DFT results

* Ba-Au-Ni compound BaAu3Ni2 (space group P6/mmm): vdW-DF-cx volume 19 Å³ per atom
* C10H8As3O6Ta (space group C2): rVV10 calculated lowest direct band-gap energy E_dir 1.639 eV
* Ca-Pd-Au-In compound Ca2PdAu3In2 (space group P3m1), 1 GPa: r²SCAN+SOC volume 21 Å³ per atom
* AgS2TaO7 (space group Cmcm), under biaxial strain of -1.6% in the (100) plane: optB88-vdW calculated lowest direct band-gap energy E_dir 2.163 eV